* ordered Cd0.125Zn0.875S (space group Pm), In on the Zn site (In_Zn) (site 4 of 7), on 1 of 14 sublattice sites: r2SCAN meta-GGA cell parameter a 6.743 Å, unit cell dimension b 3.860 Å, c lattice constant 12.77 Å, average distance from the dopant site to its 4 nearest neighbors 2.596 Å, change in average atomic volume 2.537 %
* LaNi2In (space group Pmma), Mg on the In site (Mg_In), on 1 of 8 sublattice sites: r2SCAN meta-GGA cell parameter a 5.264 Å, unit cell dimension b 4.100 Å, c lattice constant 7.160 Å, average distance from the dopant site to its 4 nearest neighbors 2.662 Å, change in average atomic volume -0.210 %
* GeO2 (space group Ima2), Sn on the Ge site (Sn_Ge), x_Sn = 25%: HSE06 hybrid DFT (remark: doubtful: two programs disagree under PBEsol) cell parameter a 11.18 Å, unit cell dimension b 8.688 Å
* ordered Sn0.25Ge0.75S0.25Te0.75 (space group Pm): DFT (PBEsol) cell parameter a 4.283 Å, unit cell dimension b 8.220 Å, c lattice constant 5.912 Å, density 5.997 g/cc, average nearest-neighbor distance 2.709 Å, interaxial angle β in the conventional cell 91.25 deg